Simulation summary

[dielectric-dependent r²SCAN hybrid on r²SCAN geometries] SiC (silicon carbide) (P6_3mc), 30° Shockley partial dislocation on the basal plane, 4H polytype, Burgers vector 1/3⟨1-100⟩, line along ⟨11-20⟩, glide plane (0001), core structure: shuffle set, without the glide set's core column, dipole array with cores 17 Å apart (remark: not checked against measurements; the cell has little or no gap, so it may not be converged): total energy per unit length of dislocation line, E_core + E_el + E_SF, C/Si core average = 1.956 eV/Å